Computed values

m-HfO2, Ta_Hf, charge 0, spin 1/2, about C1 symmetry, nucleus: Hf with 7 O at 2.04 to 2.26 Å, 3.29 Å from the atom with the most spin by DD-PBE0 on HSE06 geometries (remark: hardly checked against measurements for such a metal; the isotropic part lacks core polarization) => isotropic ¹⁷⁷Hf hyperfine coupling a 7.07 MHz, axial ¹⁷⁷Hf hyperfine coupling b (A∥ = a + 2b) 0.26 MHz